Computed values

formula	case	theory	remark	s-orbital spin population in the atom's PAW sphere [electrons]	p-electron spin moment of the atom within its PAW sphere [electrons]	d spin density integrated over the atom's PAW sphere [electrons]
amorphous InGaZnO4 of low density (4.75 g/cm³)	Ga atom (neighbours O at 1.87, 1.90 and 1.92 Å; nearest metal Ga at 2.81 Å; 1.77 Å from the defect) with the most spin in its sphere at an O vacancy (charge +1; the missing O was bonded to 1 Ga and 2 Zn; nearest metals Ga at 1.8 Å, Zn at 2.6 Å, Zn at 2.8 Å, In at 3.0 Å and Ga at 3.7 Å)	LAK on r2SCAN geometries	a learned potential made the glass; this form is never the stable one in HSE06	0.152	0.111	0.004